DFT results

formula, symmetry, case, functional, remark, result
ZrSSe, P3m1, "neutral S vacancy (site 4 of 4), 36-atom cell", r2SCAN+D3(BJ), "doubtful: the moment doesn't fit the electron count, so bands are partly filled on this k-mesh", calculated ε(lowest unoccupied) − ε(highest occupied) 0.000 eV
orthorhombic FeSi2, "Cmce, #64", "titanium on the iron site (site 2 of 2), 1 in every 8 substituted", PBEsol, -, substitution energy E_sub 2.34 eV